Simulation summary

tetragonal CaRhAlSi2 in I-4m2 / DFT-r2SCAN / DOS at the Fermi level 0.25 per eV per atom
orthorhombic TiNi in Pnma / DFT-r2SCAN / DOS at the Fermi level 0.55 per eV per atom
Sr2Au6ZnGe in C2/m / DFT-r2SCAN / DOS at the Fermi level 0.31 per eV per atom
tetragonal ScCr2Pd9 in P4/mmm / DFT-r2SCAN / DOS at the Fermi level 0.94 per eV per atom
tetragonal Pt5CdP in P4/mmm / DFT-r2SCAN / DOS at the Fermi level 0.39 per eV per atom
tetragonal SrBiMn2O6 in I4mm / r²SCAN+U / DOS at the Fermi level 0.097 per eV per atom
rhombohedral Ca4Ga3 in R-3m / DFT-r2SCAN / DOS at the Fermi level 0.52 per eV per atom
monoclinic PdSb in P21/m / DFT-r2SCAN / DOS at the Fermi level 0.47 per eV per atom